DFT results

At the r2SCAN, against HSE06's band edges level, a H interstitial defect in orthorhombic Cu₃PSe₃S (Pmn2₁, orthorhombic) shows a defect's donor level, below the conduction-band bottom of 0.73 eV, a defect's acceptor level, above the valence-band top of 0.64 eV, a defect's deepest level, from the nearer band edge of 0.64 eV and a formation energy of interstitial H⁺ at the valence-band top of 1.24 eV.
According to r2SCAN, against HSE06's band edges, a B dopant on a Si site in cubic SiS₂ (Pn3̄m, cubic) has a defect's donor level, below the conduction-band bottom of 2.72 eV.
According to r2SCAN, against HSE06's band edges, a H interstitial defect in monoclinic CaNb₂O₆ (P2₁/c, monoclinic) has a defect's donor level, below the conduction-band bottom of 0.56 eV, a defect's acceptor level, above the valence-band top of 4.17 eV, a defect's deepest level, from the nearer band edge of 0.56 eV and a formation energy of interstitial H⁺ at the valence-band top, from H2 gas of -2.61 eV.
According to r2SCAN, against HSE06's band edges, a Cl dopant on an O site in orthorhombic CaHf₂SiO₇ (Cmcm, orthorhombic) has a defect's donor level, below the conduction-band bottom of 0.73 eV and a defect's deepest level, from the nearer band edge of 0.73 eV.
At the r2SCAN+rVV10, against HSE06's band edges level, a H interstitial defect in orthorhombic HgBe₂Te₃ (Imm2, orthorhombic) shows a defect's donor level, below the conduction-band bottom of 1.29 eV, a defect's acceptor level, above the valence-band top of 0.61 eV, a defect's deepest level, from the nearer band edge of 0.61 eV and a formation energy of interstitial H⁺ at the valence-band top of 1.31 eV.
At the r2SCAN+rVV10, against HSE06's band edges level, a H interstitial defect in monoclinic Cu₂SiSe₃ (Cc, monoclinic) shows a defect's donor level, below the conduction-band bottom of 1.05 eV, a defect's acceptor level, above the valence-band top of 0.40 eV and a defect's deepest level, from the nearer band edge of 0.40 eV.
According to r2SCAN+rVV10, against HSE06's band edges, a H interstitial defect in cubic BAs (F4̄3m, cubic) has a defect's donor level, below the conduction-band bottom of 1.20 eV, a defect's acceptor level, above the valence-band top of 1.04 eV, a defect's deepest level, from the nearer band edge of 0.79 eV and a formation energy of interstitial H⁺ at the valence-band top of 2.44 eV.
According to r2SCAN, against HSE06's band edges, a P dopant on a S site in triclinic RbGaSi₂S₆ (P1, triclinic) has a defect's donor level, below the conduction-band bottom of 3.09 eV, a defect's acceptor level, above the valence-band top of 1.98 eV, a defect's deepest level, from the nearer band edge of 1.98 eV and a defect's classical barrier to capture of 1.71 eV.
According to r2SCAN+rVV10, against HSE06's band edges, a H interstitial defect in monoclinic InSe has a defect's donor level, below the conduction-band bottom of 0.57 eV, a defect's acceptor level, above the valence-band top of 1.00 eV, a defect's deepest level, from the nearer band edge of 0.57 eV and a formation energy of interstitial H⁺ at the valence-band top of 1.02 eV.
At the r2SCAN+rVV10, against HSE06's band edges level, a Na dopant on a Cd site in orthorhombic Cs₄MgCd₅Te₈ (I222, orthorhombic) shows a defect's donor level, below the conduction-band bottom of 2.05 eV, a dopant acceptor level above the valence-band top of 0.59 eV and a defect's deepest level, from the nearer band edge of 0.59 eV.
According to r2SCAN+rVV10, against HSE06's band edges, a P dopant on a S site in monoclinic Li₂BeGaAlS₅ (C2, monoclinic) has a defect's donor level, below the conduction-band bottom of 2.76 eV, a defect's acceptor level, above the valence-band top of 1.99 eV, a defect's deepest level, from the nearer band edge of 1.99 eV, a peak energy of the acceptor's emission of 1.65 eV and a defect's classical barrier to capture of 0.93 eV.
At the r2SCAN+rVV10, against HSE06's band edges level, a H interstitial defect in cubic Au₃TaSe₄ (P4̄3m, cubic) shows a defect's donor level, below the conduction-band bottom of 0.98 eV, a defect's acceptor level, above the valence-band top of 0.32 eV, a defect's deepest level, from the nearer band edge of 0.32 eV and a formation energy of interstitial H⁺ at the valence-band top of 1.37 eV.
According to a hydrogen-like model (on r2SCAN's band mass), N vacancy in KZr2N3 (I4/mmm) (remark: a hydrogen-like estimate) has a defect's donor level, below the conduction-band bottom of 0.01 eV.
According to r2SCAN+rVV10, against HSE06's band edges, a N dopant on an O site in monoclinic (COS)(CO₂)₅ (P2₁, monoclinic) has a defect's donor level, below the conduction-band bottom of 5.49 eV, a defect's acceptor level, above the valence-band top of 3.15 eV, a defect's deepest level, from the nearer band edge of 3.15 eV, a peak energy of the acceptor's emission of 2.81 eV and a defect's classical barrier to capture of 5.26 eV.
At the r2SCAN+rVV10, against HSE06's band edges level, a H interstitial defect in rhombohedral Sn₂SeI₂ (R3̄m, rhombohedral) shows a defect's donor level, below the conduction-band bottom of 0.77 eV, a defect's acceptor level, above the valence-band top of 0.31 eV, a defect's deepest level, from the nearer band edge of 0.31 eV and a formation energy of interstitial H⁺ at the valence-band top of 1.39 eV.
According to r2SCAN, against HSE06's band edges, interstitial H in Cu2GeTeS2 (Imm2) has a defect's donor level, below the conduction-band bottom of 0.40 eV, a defect's deepest level, from the nearer band edge of 0.40 eV, a defect's acceptor level, above the valence-band top of 0.60 eV and a formation energy of interstitial H⁺ at the valence-band top of 1.07 eV.